{"compound": "gadolinium iridium oxide Gd2IrO6", "space_group": "P2_12_12_1", "method": "r2SCAN", "density-of-states mass of conduction electrons [m0]": 15, "Nc at 300 K [per cm³]": 1.5e+21, "gap to the next-higher conduction band in the same spin channel [eV]": 0.00, "hole effective mass mp* [m0]": 20, "mdh* [m0]": 12, "valence-band effective DOS at 300 K [per cm³]": 9.9e+20}